DFT results

* P4S5 in P212121: diffusion Monte Carlo on cohesion (with LDA's fixed nodes) E$_{coh}$ (DMC) 3.24 eV/atom
* Rb2SCl4 in I4/mmm: diffusion Monte Carlo on cohesion (with LDA's fixed nodes) E$_{coh}$ (DMC) 2.70 eV/atom
* CaBe$_{4}$CN$_{2}$ in P-3m1: diffusion Monte Carlo on cohesion (with LDA's fixed nodes) E$_{coh}$ (DMC) 4.72 eV/atom
* Rb$_{2}$KZrSeClF$_{4}$ in Imm2: diffusion Monte Carlo on cohesion (with LDA's fixed nodes) E$_{coh}$ (DMC) 4.54 eV/atom
* Ca$_{2}$MgO$_{3}$ in P-3m1: diffusion Monte Carlo on cohesion (with LDA's fixed nodes) E$_{coh}$ (DMC) 5.28 eV/atom
* Ba(BF4)2 in Fddd: diffusion Monte Carlo on cohesion (with LDA's fixed nodes) E$_{coh}$ (DMC) 5.40 eV/atom
* α-B$_{2}$O$_{3}$ in P3$_{1}$21: diffusion Monte Carlo on cohesion (with LDA's fixed nodes) E$_{coh}$ (DMC) 6.74 eV/atom; vs lab value: cohesive energy 6.4718 eV per atom (hexagonal, 0 K)
* K$_{3}$BI$_{6}$ in C2/m: diffusion Monte Carlo on cohesion (with LDA's fixed nodes) E$_{coh}$ (DMC) 2.70 eV/atom
* alpha-BeSO$_{4}$: diffusion Monte Carlo on cohesion (with LDA's fixed nodes) E$_{coh}$ (DMC) 4.86 eV/atom
* Y11Sb5O28 in Pm: diffusion Monte Carlo on cohesion (with LDA's fixed nodes) E$_{coh}$ (DMC) 6.30 eV/atom
* Be23Si5N22 in Pm: diffusion Monte Carlo on cohesion (with LDA's fixed nodes) E$_{coh}$ (DMC) 5.38 eV/atom
* Sc2S3 in C2/m: diffusion Monte Carlo on cohesion (with LDA's fixed nodes) E$_{coh}$ (DMC) 5.44 eV/atom; vs lab value: Sc2S3 (Fddd): cohesive energy 5.71 eV per atom (heats of formation)
* AlSbF$_{8}$ in C2/c: diffusion Monte Carlo on cohesion (with LDA's fixed nodes) E$_{coh}$ (DMC) 4.29 eV/atom
* Al2SbAs in I-42d: diffusion Monte Carlo on cohesion (with LDA's fixed nodes) E$_{coh}$ (DMC) 3.59 eV/atom
* ScTeI in Pmmn: diffusion Monte Carlo on cohesion (with LDA's fixed nodes) E$_{coh}$ (DMC) 3.97 eV/atom
* Al$_{3}$SiBC$_{4}$ in R3m: diffusion Monte Carlo on cohesion (with LDA's fixed nodes) E$_{coh}$ (DMC) 5.92 eV/atom
* B$_{46}$C$_{13}$ in P1: diffusion Monte Carlo on cohesion (with LDA's fixed nodes) E$_{coh}$ (DMC) 6.47 eV/atom
* B$_{6}$As in Cmcm: diffusion Monte Carlo on cohesion (with LDA's fixed nodes) E$_{coh}$ (DMC) 5.79 eV/atom
* CsBI$_{4}$ in Pnma: diffusion Monte Carlo on cohesion (with LDA's fixed nodes) E$_{coh}$ (DMC) 2.76 eV/atom
* SiO$_{2}$ in I-42d: diffusion Monte Carlo on cohesion (with LDA's fixed nodes) E$_{coh}$ (DMC) 6.51 eV/atom; vs lab value: SiO2 (quartz, P3121): cohesive energy 434 kcal/mol
* Li5PS4Cl2 in Amm2: diffusion Monte Carlo on cohesion (with LDA's fixed nodes) E$_{coh}$ (DMC) 3.59 eV/atom
* Sr$_{3}$(BO$_{3}$)$_{2}$ in R-3c: diffusion Monte Carlo on cohesion (with LDA's fixed nodes) E$_{coh}$ (DMC) 6.18 eV/atom
* Cs$_{3}$Ba$_{2}$Be$_{3}$F$_{13}$ in P6$_{3}$/m: diffusion Monte Carlo on cohesion (with LDA's fixed nodes) E$_{coh}$ (DMC) 5.00 eV/atom
* Na2BaMgI6 in P21: diffusion Monte Carlo on cohesion (with LDA's fixed nodes) E$_{coh}$ (DMC) 2.95 eV/atom
* Be13Si3B6C2 in I-43m: diffusion Monte Carlo on cohesion (with LDA's fixed nodes) E$_{coh}$ (DMC) 4.57 eV/atom
* ScBe$_{4}$C$_{2}$N in R3m: diffusion Monte Carlo on cohesion (with LDA's fixed nodes) E$_{coh}$ (DMC) 5.35 eV/atom
* Be$_{37}$Si$_{5}$P$_{26}$ in C222: diffusion Monte Carlo on cohesion (with LDA's fixed nodes) E$_{coh}$ (DMC) 3.76 eV/atom
* CsCN in R3m: diffusion Monte Carlo on cohesion (with LDA's fixed nodes) E$_{coh}$ (DMC) 4.83 eV/atom
* Sc4C3 in I-43d: diffusion Monte Carlo on cohesion (with LDA's fixed nodes) E$_{coh}$ (DMC) 6.03 eV/atom
* SF$_{2}$ in P4$_{2}$/mnm: diffusion Monte Carlo on cohesion (with LDA's fixed nodes) E$_{coh}$ (DMC) 1.96 eV/atom
* Be$_{2}$PN$_{3}$ in Cmc2$_{1}$: diffusion Monte Carlo on cohesion (with LDA's fixed nodes) E$_{coh}$ (DMC) 5.30 eV/atom
* Mg$_{3}$Be$_{4}$As$_{4}$Se in R-3m: diffusion Monte Carlo on cohesion (with LDA's fixed nodes) E$_{coh}$ (DMC) 3.30 eV/atom